Calculated properties

crystal  case  method  remark  result
amorphous RuO₂ film on Ru(0001) bearing 3.8 OH/nm² (model of the native oxide on Ru)  reaction C2H3O2* + H2O → AcOH + OH* at a full inhibitor layer of acetic acid (bound by AcOH + OH* → C2H3O2* + H2O; 3.8 per nm²), 1.57 nm² surface unit cell  rev-vdW-DF2//r²SCAN+rVV10  r2SCAN+rVV10 missed its lab check on layers' densities and losses; its electronic state is in doubt; one patch of a glass that a learned potential made; other bonds change too  activation barrier (from the adsorbed state) 1.37 eV; transition-state energy (relative to the separated reactants) 0.25 eV; reaction energy (from the separated reactants to the separated products) 0.83 eV
(101) face of α-cristobalite (SiO₂) bearing 4.9 NH₂ groups per square nanometer  reaction N-H* + Ru(tmm)(CO)3 → N-Ru(CO)3(tmm·H)* (Ru(tmm)(CO)3 = tricarbonyl(trimethylenemethane)ruthenium), 1.63 nm² surface unit cell  ωB97M-V//r²SCAN+rVV10  r2SCAN+rVV10 missed its lab check on barriers; a lower path may exist; the slab has a lower form; the surface is metastable, as it has a lower form  activation barrier (from the adsorbed state) 1.33 eV; transition-state energy (relative to the separated reactants) 0.73 eV
clean (0001) facet of Co  reaction Hf(OiPr)4 → Hf(OiPr)3* + OiPr* (Hf(OiPr)4 = tetraisopropoxohafnium), 1.47 nm² surface unit cell  rev-vdW-DF2//r²SCAN+rVV10  r2SCAN+rVV10 missed its lab check on barriers  activation barrier (from the adsorbed state) 0.48 eV; transition-state energy (relative to the separated reactants) -1.47 eV
wurtzite CoO(0001) with 5.7 bridging OH per nm² (a model of cobalt's native oxide), carrying the product of O-H* + Mo(NMe2)4 → O-Mo(NMe2)3* + HNMe2  reaction Mo(NMe2)3* + H2 → MoH(NMe2)2* + HNMe2, 1.40 nm² surface unit cell  HSE06-D3(BJ)//r²SCAN+rVV10  not checked against measurements; a higher saddle may lie on the way; the precursor's own reaction is doubtful; the reference surface relaxed to a lower form  activation barrier (from the adsorbed state) 0.74 eV; transition-state energy (relative to the separated reactants) 0.61 eV
pristine (100) surface of TiN  reaction Ru(EtCp)(NC4H4) → C11H12NRu* + H* (by C-H scission, with the H going to the surface's N; Ru(EtCp)(NC4H4) = (ethylcyclopentadienyl)(pyrrolyl)ruthenium), 1.16 nm² surface unit cell  rev-vdW-DF2//r²SCAN+rVV10  r2SCAN+rVV10 missed its lab check on barriers; a lower, reacted state exists; crowded by its periodic images  activation barrier (from the adsorbed state) 1.04 eV
(3 OH + 1 H₂O) per 4 top Ga atoms on GaN(0001)  reaction MoF6 → MoF5* + F*, 1.05 nm² surface unit cell  HSE06-D3(BJ)//r²SCAN+rVV10  r2SCAN+rVV10 missed its lab check on barriers; includes a surface proton's move; other bonds change too; the polar slab has an unscreened field; the saddle may be that of another motion; the slab has a lower form  activation barrier (from the adsorbed state) 1.33 eV
bare c-TaN(100) (distorted)  reaction HfCpCl3 → Hf(C5H5)Cl2* + Cl* (HfCpCl3 = trichloro(cyclopentadienyl)hafnium), 1.54 nm² surface unit cell  rev-vdW-DF2//r²SCAN+rVV10  r2SCAN+rVV10 missed its lab check on barriers; a structure isn't fully relaxed; its electronic state is in doubt; the ideal slab's distortion is peculiar to this cell  activation barrier (from the adsorbed state) 0.96 eV; transition-state energy (relative to the separated reactants) -2.17 eV
clean (110) facet of W  reaction Hf(NMe2)4 → C8H23HfN4* + H* (by C-H scission; Hf(NMe2)4 = tetrakis(dimethylamido)hafnium) at a full inhibitor layer of (3-aminopropyl)triethoxysilane (bound by APTES → SiC7H18NO2* + C2H5O*; 1.3 per nm²), 1.48 nm² surface unit cell  optB88-vdW//r²SCAN+rVV10  not checked against measurements; its electronic state is in doubt; the reference layer relaxed to a lower form  activation barrier (from the adsorbed state) 1.95 eV
unpassivated (010)-oriented NiSi (Pnma axes, with b the smallest lattice constant)  reaction MoCl5 → MoCl4* + Cl* at a full inhibitor layer of (dimethylamino)trimethylsilane (bound by SiMe3(NMe2) → SiC5H14N* + ½ H2; 0.9 per nm²), 1.13 nm² surface unit cell  optB88-vdW//r²SCAN+rVV10  not checked against measurements; an unconfirmed saddle; the slab has a lower form  activation barrier (from the adsorbed state) 0.23 eV
amorphous HfO₂ surface with an OH density of 6.7 nm⁻²  reaction O-H* + Si3H8 → O-SiH(SiH3)2* + H2, 1.19 nm² surface unit cell  rev-vdW-DF2//r²SCAN+rVV10  r2SCAN+rVV10 missed its lab check on barriers; one patch of a glass that a learned potential made  activation barrier (from the adsorbed state) 1.01 eV; transition-state energy (relative to the separated reactants) 0.36 eV
Si0.5Ge0.5(100)-(2×1), with one H on each dimer atom  reaction Si-H* + GeCl4 → Si-GeCl3* + HCl, 1.22 nm² cell  optB88-vdW//r²SCAN+rVV10  r2SCAN+rVV10 missed its lab check on barriers; one random arrangement of the alloy; other bonds change too  activation barrier (from the adsorbed state) 1.45 eV; transition-state energy (relative to the separated reactants) 0.98 eV
bare Cu(110)  reaction Ru(tmm)(CO)3 → C7H5O3Ru* + H* (by C-H scission; Ru(tmm)(CO)3 = tricarbonyl(trimethylenemethane)ruthenium), 1.08 nm² cell  r²SCAN+rVV10  this method missed its lab check on barriers; a higher saddle may lie on the way; the adsorbed molecule has a nearly broken bond  activation barrier (from the adsorbed state) 1.15 eV
H/Si(110) (1 H on each first-layer Si)  reaction Si-H* + RuCp2 → Si-Ru(C5H5)* + CpH (RuCp2 = bis(cyclopentadienyl)ruthenium), 1.25 nm² surface unit cell  HSE06-D3(BJ)//r²SCAN+rVV10  r2SCAN+rVV10 missed its lab check on barriers  activation barrier (from the adsorbed state) 2.52 eV; transition-state energy (relative to the separated reactants) 1.99 eV
bare NiAl(110)  reaction MoOCl4 → MoOCl3* + Cl*, 0.92 nm² cell  optB88-vdW//r²SCAN+rVV10  r2SCAN+rVV10 missed its lab check on barriers  activation barrier (from the adsorbed state) 0.07 eV; transition-state energy (relative to the separated reactants) -2.87 eV
amorphous Al2O3 with 7.2 OH per nm², carrying the product of O-H* + Ru(acac)2(CO)2 → O-Ru(acac)(CO)2* + Hacac  reaction Ru(acac)(CO)2* + H2 → RuH(CO)2* + Hacac, 2.22 nm² cell  r²SCAN+rVV10  not checked against measurements; one patch of a glass that a learned potential made; the slab has a lower form  activation barrier (from the adsorbed state) 0.99 eV; transition-state energy (relative to the separated reactants) 0.21 eV; reaction energy (from the separated reactants to the adsorbed products) -0.59 eV; reaction energy (from the separated reactants to the separated products) 0.37 eV; reaction energy (from the separated reactants to the separated products, with the surface annealed) 0.23 eV; desorption energy of the gaseous product 0.96 eV
amorphous Si3N4 with 4.3 NH2 and 4.3 NH per nm², carrying the product of N-H* + Ru(EtCp)(NC4H4) → N-Ru(EtCp)* + pyrrole  reaction Ru(EtCp)* + H2 → RuH* + EtCpH, 1.16 nm² surface unit cell  r²SCAN+rVV10  not checked against measurements; a lower path may exist; its edge-sharing tetrahedra may be unusually reactive; one patch of a glass that a learned potential made; the precursor's own reaction is doubtful; the saddle covers only part of the step; the slab has a lower form  activation barrier (from the adsorbed state) 0.76 eV; transition-state energy (relative to the separated reactants) 0.67 eV